| Crystal | Case | Functional | Shortest bond from adsorbate N to surface Ru [Å] | N-H bond length within the adsorbate [Å] | N-N bond length within the adsorbate [Å] |
|---|---|---|---|---|---|
| N2H4 adsorbed on the Ru(0001) surface precovered with 5.9 × 10^14 C2H5/cm² | 1.02 nm² surface supercell | rev-vdW-DF2 | 2.17 | 1.03 | 1.47 |